crystal  case  method  remark  result
elementary step CH₃OH* → CH₃O* + H* over Mo(110) in the presence of 1.7 adsorbed PhEt molecules per nm²  1.75 nm² cell, PhEt: ethylbenzene  RPBE//rev-vdW-DF2  the search may have missed a lower arrangement of the layer; any barrier to entering the layer is left out  saddle-point energy with respect to the gaseous reactant 0.48 eV
the reaction N2H4* → NH2NH* + H* on Ru(0001) precovered with 1.9 acac per nm²  1.59 nm² cell, acac: acetylacetonate  RPBE//rev-vdW-DF2  the barrier may be far too high, as the path may not begin at the reactant's lowest pose; any barrier to entering the layer is left out  saddle-point energy with respect to the gaseous reactant 0.50 eV
the reaction RhCp(CO)2* → Rh(cyclo[CCHCHCHCH])(CO)2* + H* on Rh(111) precovered with 1.3 (Cp) per nm²  1.57 nm² cell  RPBE//rev-vdW-DF2  the barrier may be too high, as the path starts above the reactants' lowest state  saddle-point energy with respect to the gaseous reactant -0.11 eV
HCN* → CH* + N* on Si-terminated tetragonal MoSi₂(112) with 16.9 preadsorbed Si atoms/nm²  1.24 nm² cell  rev-vdW-DF2  this method missed its lab check on clean surfaces' barriers; the layer has a lower arrangement that the search missed; the barrier may be too high, as the path starts above the reactants' lowest state; the surface itself rearranges; counts from the reactant's rearranged layer; the top may be too high, as its layer is in a higher form than the reactant's  saddle-point energy with respect to the gaseous reactant -0.59 eV; ΔΔE_TS (covered − clean, each vs. gas phase) 0.01 eV